DFT results

Task: estimate the DFT-r2SCAN result for FrNa2SbS4 in I-42m, tetragonal.
Answer: lattice parameter along the a axis 7.376 angstrom and unit-cell parameter c 9.082 angstrom

Q: What does PET-OMAD-S (machine-learned potential) give for Ca2MgCu4 in I4/mcm, tetragonal?
A: The cell volume per atom is 20.0 Å³ per atom.

Q: What does DFT-r2SCAN give for the (100) face of Sn5Se5S in C2/m, monoclinic (12.2 Å film)?
A: The average nearest-neighbour interatomic distance is 2.694 angstrom, the film thickness t from the outermost nuclear positions is 10.90 angstrom and the shortest interatomic contact is 2.593 angstrom.

Q: What does r2SCAN+rVV10 give for a neutral palladium-on-titanium antisite defect (Pd_{Ti}) in ScTiPd6 in P4/mmm, tetragonal (32-atom cell, from the pure elements) (remark: doubtful)?
A: The E_f is 3.00 eV.

Q: What does optB86b-vdW give for RuCo2CuAl4 in R-3m?
A: The density of states within about 0.4 eV of the Fermi energy is 0.554 states/eV per atom.

Q: What does HISS give for S substituting for Se in a sheet of SbSeCl (1 in 10)?
A: The EA is 4.53 eV.

Q: What does DFT-PBEsol give for the (0001) face of trigonal Na3InCl6 in P-31c, trigonal (6.2 Å film)?
A: The surface energy per unit area is 0.17 J/m².

Q: What does DFT-PBEsol give for a neutral barium vacancy (V_{Ba}) in Ba2TiSnO6 in Fm-3m, cubic (30-atom cell) (remark: doubtful: the moment doesn't fit the electron count, so bands are partly filled on this k-mesh)?
A: The total magnetic moment per cell is 0.949 μB and the highest spin magnetic moment among all atomic sites is 0.071 μB.

Q: What does DFT-r2SCAN give for Pd substituting for V in zircon-type LuVO4 in I41/amd (1 in 6)?
A: The ΔE_sub is 11.21 eV.

Task: estimate the DFT-HSE06 result for a neutral phosphorus vacancy (V_{P}) (site 6 of 6) in In7P6Sb in P1, triclinic (28-atom cell, from the pure elements) (remark: doubtful: it includes the strain energy of another functional's geometry).
Answer: E_f 3.02 eV

Q: What does MS1 give for a neutral Te-on-Sn antisite in SrSn2Te3 in P-3m1 (24-atom cell, from the pure elements) (remark: doubtful: it includes the strain energy of another functional's geometry)?
A: The E_f is 1.81 eV.

Q: What does DFT-PBEsol give for germanium at the nitrogen position (Ge_{N}) in BeCN2 in I-42d, tetragonal (1 in 24)?
A: The calculated energy gap between occupied and unoccupied states is 0.606 eV.

Q: What does DFT-HSE06 give for the (110) face of Co4Ga3Ge in P4/mmm, tetragonal (8.0 Å film)?
A: The density of states within about 0.2 eV of the Fermi energy is 0.231 states/eV per atom, the spin polarization P close to the Fermi level is 7.54 % and the highest spin magnetic moment among all atomic sites is 1.808 μB.

Q: What does PET-OMAD-S (machine-learned potential) give for BeMg2TeSeS in Cm, monoclinic?
A: The cell volume per atom is 23.6 Å³ per atom.

Q: What does rev-vdW-DF2 give for Tl2SnF2Br2Cl2 in C2/m, monoclinic?
A: The formation energy per atom is -1.49 eV per atom.

Q: What does DFT-HSE06 give for In6N3PAs2 in P31m, trigonal?
A: The density of states within about 0.4 eV of the Fermi energy is 0.099 states/eV per atom.